DFT results

- orthorhombic CrNbO4 (No. 18): a learned potential, harmonic, on a structure that the potential relaxed and DFT didn't frequency of the softest zone-centre optic mode with a machine-learning interatomic potential (negative when imaginary) 117 1/cm, maximum phonon frequency at Γ from a machine-learned interatomic potential (no NAC) 825 1/cm, minimum phonon frequency over cell-doubling q-points with a machine-learned interatomic potential (negative values denote imaginary frequencies) 64 1/cm, largest imaginary phonon frequency from a machine-learning potential (given as negative, 0 if none) 0 1/cm, highest phonon frequency from a machine-learned interatomic potential 829 1/cm, ⟨ω_ph⟩ (ML potential) 401 1/cm
- tetragonal TiWO5 (No. 85): a learned potential, harmonic, on a structure that the potential relaxed and DFT didn't frequency of the softest zone-centre optic mode with a machine-learning interatomic potential (negative when imaginary) 67 1/cm, maximum phonon frequency at Γ from a machine-learned interatomic potential (no NAC) 1006 1/cm, minimum phonon frequency over cell-doubling q-points with a machine-learned interatomic potential (negative values denote imaginary frequencies) 52 1/cm, largest imaginary phonon frequency from a machine-learning potential (given as negative, 0 if none) 0 1/cm, highest phonon frequency from a machine-learned interatomic potential 1049 1/cm, ⟨ω_ph⟩ (ML potential) 394 1/cm
- KNaV2W2O12 (Pc): a learned potential, harmonic, on a structure that the potential relaxed and DFT didn't frequency of the softest zone-centre optic mode with a machine-learning interatomic potential (negative when imaginary) 46 1/cm, maximum phonon frequency at Γ from a machine-learned interatomic potential (no NAC) 1001 1/cm, minimum phonon frequency over cell-doubling q-points with a machine-learned interatomic potential (negative values denote imaginary frequencies) -16 1/cm, largest imaginary phonon frequency from a machine-learning potential (given as negative, 0 if none) -16 1/cm, highest phonon frequency from a machine-learned interatomic potential 1017 1/cm
- BaCaMgIrO6 (F-43m): a learned potential, harmonic, on a structure that the potential relaxed and DFT didn't frequency of the softest zone-centre optic mode with a machine-learning interatomic potential (negative when imaginary) -147 1/cm, maximum phonon frequency at Γ from a machine-learned interatomic potential (no NAC) 803 1/cm, minimum phonon frequency over cell-doubling q-points with a machine-learned interatomic potential (negative values denote imaginary frequencies) -128 1/cm, largest imaginary phonon frequency from a machine-learning potential (given as negative, 0 if none) -147 1/cm, highest phonon frequency from a machine-learned interatomic potential 803 1/cm
- cubic KSrHfWO6 (No. 216): a learned potential, harmonic, on a structure that the potential relaxed and DFT didn't frequency of the softest zone-centre optic mode with a machine-learning interatomic potential (negative when imaginary) 48 1/cm, maximum phonon frequency at Γ from a machine-learned interatomic potential (no NAC) 881 1/cm, minimum phonon frequency over cell-doubling q-points with a machine-learned interatomic potential (negative values denote imaginary frequencies) 68 1/cm, largest imaginary phonon frequency from a machine-learning potential (given as negative, 0 if none) 0 1/cm, highest phonon frequency from a machine-learned interatomic potential 881 1/cm, ⟨ω_ph⟩ (ML potential) 312 1/cm
- tetragonal Cu4AgBe3 (No. 123): a learned potential, harmonic, on a structure that the potential relaxed and DFT didn't frequency of the softest zone-centre optic mode with a machine-learning interatomic potential (negative when imaginary) 86 1/cm, maximum phonon frequency at Γ from a machine-learned interatomic potential (no NAC) 446 1/cm, minimum phonon frequency over cell-doubling q-points with a machine-learned interatomic potential (negative values denote imaginary frequencies) 49 1/cm, largest imaginary phonon frequency from a machine-learning potential (given as negative, 0 if none) 0 1/cm, highest phonon frequency from a machine-learned interatomic potential 456 1/cm, ⟨ω_ph⟩ (ML potential) 249 1/cm
- tetragonal NiTaNbO6 (No. 113): a learned potential, harmonic, on a structure that the potential relaxed and DFT didn't frequency of the softest zone-centre optic mode with a machine-learning interatomic potential (negative when imaginary) -77 1/cm, maximum phonon frequency at Γ from a machine-learned interatomic potential (no NAC) 891 1/cm, minimum phonon frequency over cell-doubling q-points with a machine-learned interatomic potential (negative values denote imaginary frequencies) -78 1/cm, largest imaginary phonon frequency from a machine-learning potential (given as negative, 0 if none) -78 1/cm, highest phonon frequency from a machine-learned interatomic potential 895 1/cm
- rhombohedral ZnO3H4 (No. 146): a learned potential, harmonic, on a structure that the potential relaxed and DFT didn't frequency of the softest zone-centre optic mode with a machine-learning interatomic potential (negative when imaginary) 70 1/cm, maximum phonon frequency at Γ from a machine-learned interatomic potential (no NAC) 3744 1/cm, minimum phonon frequency over cell-doubling q-points with a machine-learned interatomic potential (negative values denote imaginary frequencies) 33 1/cm, largest imaginary phonon frequency from a machine-learning potential (given as negative, 0 if none) 0 1/cm, highest phonon frequency from a machine-learned interatomic potential 3744 1/cm, ⟨ω_ph⟩ (ML potential) 1033 1/cm
- monoclinic Cr2TiO5 (No. 15): a learned potential, harmonic, on a structure that the potential relaxed and DFT didn't frequency of the softest zone-centre optic mode with a machine-learning interatomic potential (negative when imaginary) 90 1/cm, maximum phonon frequency at Γ from a machine-learned interatomic potential (no NAC) 769 1/cm, minimum phonon frequency over cell-doubling q-points with a machine-learned interatomic potential (negative values denote imaginary frequencies) 67 1/cm, largest imaginary phonon frequency from a machine-learning potential (given as negative, 0 if none) 0 1/cm, highest phonon frequency from a machine-learned interatomic potential 802 1/cm, ⟨ω_ph⟩ (ML potential) 416 1/cm
- Hf4B2BiS (P-6m2): a learned potential, harmonic, on a structure that the potential relaxed and DFT didn't frequency of the softest zone-centre optic mode with a machine-learning interatomic potential (negative when imaginary) 62 1/cm, maximum phonon frequency at Γ from a machine-learned interatomic potential (no NAC) 573 1/cm, minimum phonon frequency over cell-doubling q-points with a machine-learned interatomic potential (negative values denote imaginary frequencies) 35 1/cm, largest imaginary phonon frequency from a machine-learning potential (given as negative, 0 if none) 0 1/cm, highest phonon frequency from a machine-learned interatomic potential 631 1/cm, ⟨ω_ph⟩ (ML potential) 256 1/cm
- orthorhombic MgCoB4 (No. 65): a learned potential, harmonic, on a structure that the potential relaxed and DFT didn't frequency of the softest zone-centre optic mode with a machine-learning interatomic potential (negative when imaginary) 216 1/cm, maximum phonon frequency at Γ from a machine-learned interatomic potential (no NAC) 1035 1/cm, minimum phonon frequency over cell-doubling q-points with a machine-learned interatomic potential (negative values denote imaginary frequencies) 144 1/cm, largest imaginary phonon frequency from a machine-learning potential (given as negative, 0 if none) 0 1/cm, highest phonon frequency from a machine-learned interatomic potential 1052 1/cm, ⟨ω_ph⟩ (ML potential) 507 1/cm
- triclinic BaSr3SnS5 (No. 1): a learned potential, harmonic, on a structure that the potential relaxed and DFT didn't frequency of the softest zone-centre optic mode with a machine-learning interatomic potential (negative when imaginary) 49 1/cm, maximum phonon frequency at Γ from a machine-learned interatomic potential (no NAC) 241 1/cm, minimum phonon frequency over cell-doubling q-points with a machine-learned interatomic potential (negative values denote imaginary frequencies) 39 1/cm, largest imaginary phonon frequency from a machine-learning potential (given as negative, 0 if none) 0 1/cm, highest phonon frequency from a machine-learned interatomic potential 302 1/cm, ⟨ω_ph⟩ (ML potential) 152 1/cm